Calculated properties

[DFT-PBEsol] Au4Ni3 (space group I4/mmm), spins antiparallel between neighbouring (100) planes: density of states within about 0.4 eV of the Fermi level = 1.318 states/eV per atom, largest spin moment on one atom = 0.000 μB, energy relative to the ferromagnetic start = 9.74 meV per Ni atom
[MACE-MPA-0 (machine-learned potential)] PdCs2O2 (space group Immm): lowest optical phonon at the zone centre (negative if imaginary) = 17.68 cm⁻¹
[SCAN] GaCo2Ge (space group Fm-3m), +1.5% [111] uniaxial strain: volume = 11.7 Å³/atom
[LAK] WSi2C3 (space group P3m1), under 6 GPa pressure: density of states within about 0.4 eV of the Fermi level = 0.241 states/eV per atom
[DFT-PBEsol] Sc2Pr2CaO7 (space group I4/mmm): computed band gap = 0.00 eV
[DFT-HSE06] wolframite-type gallium tantalate, +2% biaxial strain parallel to (010), zero out-of-plane strain: mean electron effective mass = 0.86 m_e
[DFT-PBEsol] CoRb2F6 (space group Fm-3m), -3.6% [001] uniaxial strain, lateral dimensions fixed (remark: doubtful): energy relative to the unstrained cell = 1.984 meV/atom, uniaxial stress, positive in tension = -1.153 GPa
[HSE06+D3] C9H6CrO3 (space group P21/m): mean electron effective mass = 2.72 m_e
[rev-vdW-DF2] SrIn2O4 (space group C2/m) (remark: doubtful: it relaxed to a cell whose proportions differ from the given one's by over 8%): hole mass (harmonic mean over directions) = 1.654 m_e
[DFT-PBEsol] TlGeBiI6 (space group P312): mean electron effective mass = 0.36 m_e
[WC] manganese(II) hexafluorotitanate (MnTiF6) (space group Fm-3m) (remark: doubtful): mean electron effective mass = 2.55 m_e
[DFT-PBEsol] NaBaSeF (space group P4/nmm): static dielectric constant = 11.4
[DFT-HSE06] gurimite (barium orthovanadate): computed band gap = 5.38 eV; vs measured: optical gap = 4.0 eV (rhombohedral, fundamental absorption boundary, optical absorption)
[DFT-PBEsol] AuPd2Ta (space group I4/mmm): bulk modulus = 232 GPa
[DFT-PBEsol] Mo2InCsO8 (space group P-3m1), +2.4% [11-20] uniaxial strain: computed band gap = 4.09 eV
[DFT-PBEsol] MgBH5 (space group C2/c): computed band gap = 3.83 eV